DFT-PBEsol predicts that SnGe4Si7 (Cm) (-3% biaxial strain in the (010) plane, other dimensions held) has a strain energy of 26.06 meV per atom and an average in-plane stress (tensile positive) of -6.686 GPa.

DFT-PBEsol predicts that Ba3Sc4O9 (R-3) (-1% equibiaxial strain in (0001)) (remark: doubtful: the cell's symmetry or starting geometry may have kept it from a lower structure) has a strain energy of 3.009 meV per atom.